CuC4N2H4Cl2, ultrathin sheet
functional: r2SCAN meta-GGA
largest local magnetic moment (spin contribution): 0.609 μB

V3Se4 (C2/m), (010) surface, 6.7 Å film
functional: DFT (PBEsol)
remark: not the ground state; doubtful
E_vac − E_F: 4.86 eV

Ga2 Ge1 S1 (#122), (1 1 0) surface, 11.9 Å slab
functional: GLLB-SC
calculated band gap: 1.74 eV

Ba2 Mg1 Pd4 Sb3 (#115), neutral Pd on the Sb site (Pd_Sb) (4-fold site), 30-site supercell, all Δμ = 0 relative to the elemental phases
functional: MACE-MPA-0 (machine-learned potential)
formation energy E_f: 1.54 eV

F6 Ti1 Y1 (#225), (0 0 1) surface, 8.2 Å slab
functional: r2SCAN meta-GGA
remark: doubtful: the reference from which the result counts may be unsound
surface energy: 0.37 J m-2

BiInO3 (Pna21), (010) surface, 11.3 Å film
functional: DFT (PBEsol)
electron affinity (EA): 3.21 eV

Fe2 Si4 Zr3 (#12)
functional: DFT-LDA
remark: doubtful: it includes the strain energy of another functional's geometry
formation energy from the elements: -0.87 eV/atom

N5 Nb4 V1 (#187), neutral N vacancy (Vac_N) (site 1 of 3), 40-site supercell, all Δμ = 0 relative to the elemental phases
functional: MACE-MPA-0 (machine-learned potential)
formation energy E_f: 3.09 eV

Al16 Cu15 Ir1 O32 (#166)
functional: BEEF-vdW
remark: doubtful: the moment doesn't fit the electron count, so bands are partly filled on this k-mesh
calculated largest E_g near the Fermi energy: 1.349 eV
calculated occupied-unoccupied gap: 0.000 eV

Ge2 Mn1 Rh1 Sr1 (#119)
functional: DFT (PBEsol)
remark: without LO-TO splitting
highest Γ-point phonon frequency: 261 cm⁻¹

Nb2 Se1 (#129), ultrathin sheet, 2 layers thick
functional: DFT-LDA
electronic density of states near the Fermi level (within about 0.2 eV): 0.673 states/eV per atom

Al1 C2 Mn4 Sn1 (#187)
functional: r2SCAN meta-GGA
remark: not the ground state
magnetic moment per atom: 1.26 Bohr magnetons per atom